First-principles data

With ωB97M-V//ωB97X-D3(BJ), we obtain for gaseous ScCp2(SH) (name: bis(cyclopentadienyl)(sulfanyl)scandium) a positive-ion energy change on relaxing from the neutral's geometry of -0.59 eV and an energy of the optimised anion relative to the vertically formed anion of -0.19 eV.
Calculations on gaseous Zr(NMe2)3(O2CH) (name: tris(dimethylamido)(formato)zirconium) with ωB97M-V//ωB97X-D3(BJ) yield a positive-ion energy change on relaxing from the neutral's geometry of -0.87 eV.
Calculations on gaseous TiH(iPr)3 (name: hydridotriisopropyltitanium) with ωB97M-V//ωB97X-D3(BJ) yield a cation relaxation energy (E_rearranged − E_neutral geometry) of -2.95 eV and an energy of the optimised anion relative to the vertically formed anion of -0.45 eV.
With ωB97M-V//ωB97X-D3(BJ), we obtain for gaseous Ti(SiH3)(NMe2)3 (name: tris(dimethylamido)(silyl)titanium) a cation relaxation energy (E_rearranged − E_neutral geometry) of -2.24 eV.